N solute at the (11-24)[1-100] STGB in hcp Ru, GB solute coverage = 1.55 atoms nm⁻² by GGA-PBEsol (remark: the same calculation in r2SCAN missed its lab check) => solute segregation energy from its most stable site in bulk Ru to the most favourable segregation site (negative for exothermic segregation) -1.83 eV